Simulation summary

reaction N2* → 2 N* on N/Ti-terminated TiN(100) by rev-vdW-DF2 (remark: this method missed its lab check; a much lower path may exist) -> activation energy from the adsorbed reactant 3.58 eV, Ea,app (from the gas-phase reactant) 3.12 eV